Simulation summary

Q: What does r²SCAN give for TaMn$_2$ (P6$_3$/mmc)?
A: The largest spin moment within a sphere is 2.76 μB and the best other order less best altermagnet is -76 meV per magnetic atom.

Q: What does r²SCAN give for EuCr$_2$As$_2$ (I4/mmm)?
A: The largest spin moment within a sphere is 6.81 μB.

Q: What does r²SCAN give for La$_3$MnIn$_3$Ge$_2$ (P$\bar{6}$2m)?
A: The largest spin moment within a sphere is 3.93 μB.

Q: What does r²SCAN give for Ba$_3$Ir$_2$O$_7$ (I4/mmm)?
A: The largest spin moment within a sphere is 0.36 μB.

Q: What does r2SCAN+rVV10 give for Rb3SrCe2S6 (C2/m)?
A: The largest spin moment within a sphere is 0.56 μB.

Task: estimate the r2SCAN+rVV10 result for Rb3Pa2NpTe6 (C2/m).
Answer: largest spin moment within a sphere 3.95 μB

Task: estimate the r2SCAN+U result for Ba3Fe2NpO9 (P-3m1).
Answer: largest spin moment within a sphere 3.87 μB

Q: What does r²SCAN give for BaRuVO$_6$ (P312)?
A: The largest spin moment within a sphere is 1.51 μB.